We ran r2SCAN shifted to the HSE06 gap on orthorhombic RbAlTiO₄ in Pna2₁, #33 and found that its direct optical absorption onset E_onset at 1 μm⁻¹ is 6.23 eV, its calculated absorption edge offset above E_g is 0.09 eV, its direct optical absorption onset E_onset at 10 μm⁻¹ is 6.31 eV, its direct absorption coefficient at 589 nm is 0.00 per μm and its ideal solar conversion efficiency of a 0.5 micron thick PV cell without phonon-assisted absorption is 0.0 %.